Calculated properties

According to r2SCAN ΔSCF on r2SCAN+rVV10 geometries, a surface In atom (bonded to 4 O, and to I of the adsorbate; 0.7 Å below the adsorbate-free surface's top heavy atom) beside reacted SiH2I2 (split into SiH2 (on O), I (on Zn) and I (on In)) on am-InGaZnO4 with a surface OH concentration of 6.9 per nm² (adsorbate coverage of 0.86 per nm²) (remark: its lab check passed, but had no case like this; one small patch, and a learned potential made the glass; the surface is metastable, as it has a lower form; other products may be lower) has an In 3d5/2 BE shift from the substrate signal of 0.75 eV, an In 3d5/2 XPS shift due to initial-state effects, measured from the substrate's own peak of 0.65 eV and a final-state relaxation term in BE(In 3d5/2) − BE(substrate In 3d5/2) of 0.10 eV.